Computed values

Pb$_{2}$CuO$_{2}$F$_{2}$ (space group I4/mmm); r2SCAN+rVV10; ΔH$_{f}$ -1.6 eV per atom
Cu$_{2}$HgSnS$_{2}$Se$_{2}$ (space group Fmm2); DFT-PBEsol; ΔH$_{f}$ -0.3 eV per atom
Rb$_{5}$CuO$_{2}$Te (space group P4/mmm); SevenNet-l3i5 (machine-learned potential); ΔH$_{f}$ -1.1 eV per atom
AgLiIn$_{2}$Se$_{4}$ (space group I$\bar{4}$); DFT-r2SCAN; ΔH$_{f}$ -0.8 eV per atom
TaV$_{3}$Sn$_{4}$ (space group Amm2); r2SCAN+SOC (remark: doubtful: it includes the strain energy of another functional's geometry); ΔH$_{f}$ 0.0 eV per atom
YLiS$_{2}$ (space group P2/m); PET-OMAD-S (machine-learned potential); ΔH$_{f}$ -1.9 eV per atom
AgRhPbS$_{4}$ (space group Imma); optB88-vdW (remark: doubtful: it includes the strain energy of another functional's geometry); ΔH$_{f}$ -0.4 eV per atom
InBiSe (space group P2$_{1}$/m); rVV10; ΔH$_{f}$ -0.3 eV per atom
TiNiSi$_{4}$ (space group R$\bar{3}$m); DFT-r2SCAN; ΔH$_{f}$ -0.3 eV per atom
Hf$_{2}$PdAg (space group P4/mmm); MACE-MPA-0 (machine-learned potential); ΔH$_{f}$ -0.3 eV per atom
InScAl$_{2}$Sb$_{4}$ (space group I$\bar{4}$); PET-OMat-S (machine-learned potential); ΔH$_{f}$ -0.2 eV per atom
TiNiPt$_{5}$ (space group P4/mmm); PET-OMat-S (machine-learned potential); ΔH$_{f}$ -0.3 eV per atom
Y$_{3}$Sc$_{2}$GaN$_{6}$ (space group P4/mmm); DFT (LDA) (remark: doubtful: it includes the strain energy of another functional's geometry); ΔH$_{f}$ -1.8 eV per atom
LuAu$_{2}$AgGa$_{2}$ (space group P$\bar{3}$m1); AM05; ΔH$_{f}$ -0.5 eV per atom
Cd$_{4}$HgSTe$_{4}$ (space group R3m); DFT-r2SCAN; ΔH$_{f}$ -0.5 eV per atom
Al3PAs2 (space group P3m1); DFT-PBEsol; ΔH$_{f}$ -0.5 eV per atom
Nb$_{4}$InZnC$_{2}$ (space group P$\bar{6}$m2); DFT-PBEsol; ΔH$_{f}$ -0.5 eV per atom
YAuSn (space group P6$_{3}$mc); DFT-HSE06; ΔH$_{f}$ -0.9 eV per atom
Sr$_{4}$ZnAu (space group P4/mmm); PET-OMat-S (machine-learned potential); ΔH$_{f}$ -0.3 eV per atom
Hf2ZrSe5S (space group Cm); vdW-DF2 (remark: doubtful: it includes the strain energy of another functional's geometry); ΔH$_{f}$ -1.4 eV per atom
LiScAuTl (space group F$\bar{4}$3m); DFT-PBEsol; ΔH$_{f}$ -0.5 eV per atom
YAlO$_{2}$S (space group P4mm); optB88-vdW; ΔH$_{f}$ -3.2 eV per atom
CsK$_{2}$Ag$_{3}$C$_{6}$ (space group C2/m); PBEsol+SOC (remark: doubtful: it includes the strain energy of another functional's geometry); ΔH$_{f}$ 0.4 eV per atom
Ca2ZnO3 (space group Immm); DFT-HSE06; ΔH$_{f}$ -2.4 eV per atom